| Crystal | Symmetry | System | Method | Remark | Result |
|---|---|---|---|---|---|
| BaAuGa | #194 | - | r²SCAN | - | total magnetic moment per atom 0.0 μB per atom |
| ZnGaPS | #160 | - | HISS | - | band gap calculated with HISS 3.12 eV; calculated excess of the smallest direct bandgap over the fundamental bandgap at the HISS level 0.20 eV |
| CuAlTeS | #9 | - | r²SCAN | - | density 4.62 g cm⁻³; energy relative to competing phases 45 meV per atom; cohesive energy 3.83 eV/atom |
| CsCdInF6 | #74 | - | HSE | - | calculated band-gap energy 5.4 eV |
| Ca5MnO6 | C2/m | ion: O, by: vacancy, directions: 1 | r2SCAN (on a learned potential's structures, which DFT didn't relax again where its forces were small, with any size correction from that potential's own relaxations) | - | O vacancy migration barrier along the lowest-energy path 1.06 eV |
| MnCo3B4(012) surface | #6 | - | RPBE | - | O adsorption energy (RPBE) -0.662 eV |
| ZnBe2Se3 | Cc | Ru on Zn's site | the study of a defect in HSE06 (with r2SCAN's lattice and size correction) | - | EC − ED (HSE06) 2.66 eV; EA − E_VBM of the defect (HSE06) 1.86 eV; HSE06-calculated depth ΔE of the deepest defect level from the closer of Ec and Ev 1.66 eV |
| double perovskite barium manganese tungstate(110) surface | #225 | - | r2SCAN+U | - | γ_surf 1.0 J m-2 |
| SrVO3 | #127 | - | r2SCAN+U | - | ΔEf -3.0 eV/atom |
| ordered BeHg0.125Cd0.875Ge2P4 | #82 | - | r2SCANh | - | calculated Eg (with SOC) 1.72 eV; density 4.22 g cm⁻³; energy relative to competing phases 44 meV per atom |
| V8N(021) surface | #12 | - | r²SCAN | - | workfunction 3.8 eV |
| GdHg5 | Cmmm | - | r²SCAN | - | largest local moment 7.19 μ_B; magnetic polarization J 0.00 T; magnitude of the spin polarization at the Fermi level 0.00 %; energy change from FM to the most stable non-FM ordering -13 meV per magnetic atom |
| Ca2ZnF6 | P-31m | - | r2SCAN+rVV10 | - | mean atomic volume 13 A^3/atom |
| MnCoGe | #186 | - | r²SCAN | - | compression modulus 132 GPa |
| orthorhombic strontium tin oxide | #62 | - | r2SCAN0 | - | total magnetic moment per atom 0.0 μB per atom |
| HfZr2N4 | Pnma | - | r2SCANh | - | calculated band-gap energy 0.7 eV |
| Hg2In2S | R-3m | (20-25) surface | r2SCAN+rVV10 | - | workfunction 4.1 eV |
| Sc2TlP | R-3m | - | HSE | - | ΔEf -1.0 eV/atom |
| Ir2Zn2B(010) surface | #63 | - | r²SCAN | - | γ_surf 1.4 J m-2 |
| ferrous perrhenate | #12 | - | r²SCAN | - | ΔEf -1.7 eV/atom |
| Ca16Mg7WBi16 | #1 | - | r2SCAN+rVV10 | - | compression modulus 34 GPa |
| Ti3AlB4 | #47 | - | r2SCAN+rVV10 | - | density 4.35 g cm⁻³; energy relative to competing phases 38 meV per atom; cohesive energy 6.38 eV/atom; N(EF) 0.35 per eV per atom |
| HfZrN(120) surface | #31 | - | r²SCAN | - | γ_surf 2.5 J m-2 |
| Si19Te8(10-10) surface | #161 | - | r²SCAN | perhaps lowered by a distortion | γ_surf 0.7 J m-2 |